First-principles data

## rock-salt PbSe (Fm-3m), interstitial Al
DD-RSH-CAM results
r$_{min}$(Al–Se), charge state q = +3: 2.41 Å